Calculated properties

the reaction CoCp(CO)2* → Co(CO)2* + (Cp)* on Co/Si-terminated CoSi(100) precovered with 5.1 I per nm², 1.56 nm² cell | harmonic transition-state theory on rev-vdW-DF2 (remark: this method missed its lab check on clean surfaces' barriers; DFT didn't follow the whole path; may be too fast, as any rise to the separated fragments isn't counted) | log10 of the forward rate constant in s⁻¹ (200 °C) -1.2 | log10 of the forward rate constant in s⁻¹ (300 °C) 1.3 | log10 of the forward rate constant in s⁻¹ (400 °C) 3.1 | log10 of the reaction probability per collision from the gas (300 °C, if the layer doesn't block it) -13.6
the reaction Ir(acac)3* → Ir(CH3C(O)CC(CH3)O)(acac)2* + H* on Ir(211) precovered with 5.5 CH3 per nm², 1.82 nm² cell, acac: acetylacetonate | harmonic transition-state theory on RPBE//rev-vdW-DF2 (remark: may be too fast, as any rise to the separated fragments isn't counted; the reactant is unbound in this method, so this means little) | log10 of the forward rate constant in s⁻¹ (200 °C) 5.3 | log10 of the forward rate constant in s⁻¹ (300 °C) 6.7 | log10 of the forward rate constant in s⁻¹ (400 °C) 7.7
the reaction SiH2CH3* → CH3* + SiH2* on Ni/Si-terminated NiSi(010) (axes b < a < c) | harmonic transition-state theory on rev-vdW-DF2 (remark: this method missed its lab check on barriers; a bond is so stretched that an adsorbate may be little more than its pieces) | log10 of the forward rate constant in s⁻¹ (200 °C) 3.9 | log10 of the forward rate constant in s⁻¹ (300 °C) 5.5 | log10 of the forward rate constant in s⁻¹ (400 °C) 6.6
N2H4* → NH2NH* + H* on Mo(110) precovered with 6.2 I/nm², 1.12 nm² cell | harmonic transition-state theory on RPBE//rev-vdW-DF2 | log10 of the forward rate constant in s⁻¹ (200 °C) 5.9 | log10 of the forward rate constant in s⁻¹ (300 °C) 7.2 | log10 of the forward rate constant in s⁻¹ (400 °C) 8.0 | log10 of the backward rate constant in s⁻¹ (300 °C, per site at unit coverages) -0.7